Computed values

Sr2Ca2As2S [I4/mmm, #139] by GGA-PBEsol => directionally averaged hole effective mass (harmonic mean) 0.319 mₑ, GH 20.42 GPa, VRH Young's modulus 53.05 GPa, C11 110.2 GPa, C12 5.21 GPa
BaSr3S4 [P4/mmm] by M11-L => directionally averaged hole effective mass (harmonic mean) 0.679 mₑ